Simulation summary

formula & functional & remark & result \\
\hline
β-Al0.25In0.25Ga1.5O3/β-In0.25Ga1.75O3 on β-Ga2O3(001) & a dielectric-dependent hybrid + spin-orbit coupling & - & conduction band offset ΔEc (positive if lower in β-Al0.25In0.25Ga1.5O3) -0.164 eV; computed band gap Eg of β-Al0.25In0.25Ga1.5O3 5.04 eV; computed band gap Eg of β-In0.25Ga1.75O3 4.86 eV \\
Pa-3 PdSb2(100) on F-43m BN(110) & r²SCAN+rVV10 & - & shortest interatomic distance across the interface 2.50 angstrom; dipole-induced potential shift at the interface -0.347 eV \\
bilayer with WSe2 on top of BiOBr & r²SCAN+rVV10 with HSE06 band edges & this method failed a lab check: barrier for holes & valence band offset ΔEv (positive if lower in WSe2) -2.70 eV \\
bilayer with CF on top of CdPSe3 & HSE06 with r²SCAN's spin-orbit shift & - & computed band gap Eg of CdPSe3 2.37 eV; computed band gap Eg of CF 4.91 eV \\
film of NdS(100) on YPtSb(100) & r²SCAN+rVV10 & - & shortest interatomic distance across the interface 2.28 angstrom; dipole-induced potential shift at the interface -1.47 eV \\
film of Ta(110) on trigonal SiO2(01-11), coincidence cell 4 & r²SCAN+rVV10 & this method failed a lab check: work of separation & work of separation W_sep 2.09 J m-2 \\
HgCdTe2(100) [zincblende (110)]/BaS3(001) heterostructure & r²SCAN+rVV10 with HSE06 band edges & - & valence band offset ΔEv (positive if lower in BaS3) 1.46 eV; conduction band offset ΔEc (positive if lower in BaS3) -0.556 eV \\
AlAs1−xPx (x = 0.25)–Ge heterointerface (substrate: Ge(110)) & HSE06 + spin-orbit coupling & this method failed a lab check: barrier for electrons & conduction band offset ΔEc (positive if lower in AlAs0.75P0.25) 0.0752 eV \\